Calculated properties

Task: estimate the r2SCAN+rVV10 result for the 4-layer hexagonal (4H) form of LaInO3 (stress-free, space group P31c) (remark: not checked against measurements; the 4H hexagonal cell is probably only metastable; the 4H hexagonal cell's phonons weren't tested).
Answer: smallest unit cell dimension 5.814 Å, median of the lattice constants a, b and c 5.814 Å, maximum lattice parameter 10.299 Å, formula unit volume Vfu 75.38 Å3 and maximum atomic offset with respect to the ideal structure 1.00 Å